When the AuCo2Hf2(101) surface (P4/mbm) (10.2 Å thick) is calculated with HSE06 (remark: doubtful: it includes the strain energy of another functional's geometry), the γ_surf is 2.1 J m-2.
We ran EAM (force field) on the Mo3Ta4(100) surface (C2/m) (5.1 Å thick) and found that its γ_surf is 2.6 J m-2.
We ran HSE03 on the (110) surface of Zr3Ti2N5 (I4/mmm) (8.9 Å film) (remark: doubtful: it includes the strain energy of another functional's geometry) and found that its γ_surf is 1.4 J m-2.
We ran HSE12 on the (101) surface of Ti2MoGe2 (P4/mbm) (12.3 Å film) (remark: doubtful: it includes the strain energy of another functional's geometry) and found that its γ_surf is 2.4 J m-2.
When the SnCu2Sr(11-20) surface (R-3m) (6.7 Å thick) is calculated with GGA-PBEsol, the γ_surf is 1.0 J m-2.
We ran GGA-PBEsol on the (11-20) surface of WMoSi2C4 (P3m1) (6.2 Å film) and found that its γ_surf is 2.3 J m-2.
We ran BLYP on the double perovskite strontium iron rhenium oxide(100) surface (I4/m) (5.5 Å thick) (remark: doubtful: it includes the strain energy of another functional's geometry) and found that its γ_surf is 0.8 J m-2.
When the MgK2GeS4(100) surface (I-42m) (7.6 Å thick) is calculated with WC (remark: doubtful: it includes the strain energy of another functional's geometry), the γ_surf is 0.3 J m-2.
We ran GGA-PBEsol on the (010) surface of MgLa2ZrO6 (P21/c) (8.6 Å film) and found that its γ_surf is 1.2 J m-2.
When the (110) surface of LiGaO2 (lithium gallium oxide) (I-42d) (4.7 Å thick) is calculated with r²SCAN, the γ_surf is 1.4 J m-2.
When the AlCuPt2(100) surface (I4/mmm) (4.0 Å thick) is calculated with optB88-vdW (remark: doubtful: it includes the strain energy of another functional's geometry), the γ_surf is 1.9 J m-2.
We ran vdW-DF2 on the AlPd5Mg2(100) surface (Pbam) (13.5 Å thick) (remark: doubtful: it includes the strain energy of another functional's geometry) and found that its γ_surf is 1.1 J m-2.
We ran LDA on the (11-20) surface of Nb4B2SnS (P-6m2) (6.6 Å film) (remark: doubtful: it includes the strain energy of another functional's geometry) and found that its γ_surf is 2.9 J m-2.
We ran N12 on the Zn4Au2Mg3(010) surface (C2/m) (4.3 Å thick) (remark: doubtful: it includes the strain energy of another functional's geometry) and found that its γ_surf is 1.0 J m-2.
We ran r²SCAN on the Al2ScYN4(11-20) surface (R3m) (4.7 Å thick) and found that its γ_surf is 2.4 J m-2.
We ran r2SCAN+rVV10 on the (010) surface of NiCu2Al2 (Cm) (7.1 Å film) and found that its γ_surf is 2.1 J m-2.
We ran r²SCAN on the Mo3Ta2Ti(110) surface (P4/mmm) (6.7 Å thick) and found that its γ_surf is 2.7 J m-2.
When the CoLiNa2H6(11-20) surface (P-3m1) (5.0 Å thick) is calculated with r²SCAN, the γ_surf is 0.4 J m-2.
We ran HSE06 on the (101) surface of Zr4NbGa3 (I4/mcm) (4.7 Å film) (remark: doubtful: it includes the strain energy of another functional's geometry) and found that its γ_surf is 1.8 J m-2.
We ran rigid-ion Morse (force field) on the ordered Mg0.5Zn0.5O(001) surface (I41/amd) (4.3 Å thick) and found that its γ_surf is 1.1 J m-2.
We ran r²SCAN on the (100) surface of KMnTe2 (I-4m2) (6.4 Å film) and found that its γ_surf is 0.4 J m-2.
When the Au5Ti3(110) surface (P4/mmm) (12.0 Å thick) is calculated with r²SCAN, the γ_surf is 1.3 J m-2.
We ran MACE-MPA-0 (machine-learned potential) on the CeOBiS2(100) surface (P4/nmm) (8.1 Å thick) and found that its γ_surf is 0.4 J m-2.
We ran MACE-MPA-0 (machine-learned potential) on the Ag4RhSc5(101) surface (P4/mmm) (9.7 Å thick) and found that its γ_surf is 1.2 J m-2.
We ran rMS-RPBEl on the NiPt2Si4(11-20) surface (R-3m) (9.4 Å thick) (remark: doubtful: it includes the strain energy of another functional's geometry) and found that its γ_surf is 1.3 J m-2.
We ran SevenNet-l3i5 (machine-learned potential) on the (11-20) surface of Zr2C (R-3m) (6.6 Å film) and found that its γ_surf is 1.8 J m-2.
We ran HSEsol+SOC on the (010) surface of CsHIF7 (P-1) (15.5 Å film) (remark: doubtful: it includes the strain energy of another functional's geometry) and found that its γ_surf is 0.1 J m-2.
When the In3Y4Mg(100) surface (I4/mmm) (7.9 Å thick) is calculated with GGA-PBEsol, the γ_surf is 1.1 J m-2.
We ran r2SCAN+D3(BJ) on the (10-11) surface of Zr3O2 (R-3c) (9.2 Å film) and found that its γ_surf is 2.1 J m-2.
When the Cu2CeSi2(100) surface (I4/mmm) (4.0 Å thick) is calculated with r²SCAN, the γ_surf is 1.7 J m-2.
We ran PET-OMat-S (machine-learned potential) on the AuO(110) surface (I41/a) (9.6 Å thick) and found that its γ_surf is 0.6 J m-2.
When the Pd2IrTe6(10-10) surface (P-31m) (18.5 Å thick) is calculated with HISS (remark: doubtful: it includes the strain energy of another functional's geometry), the γ_surf is 0.6 J m-2.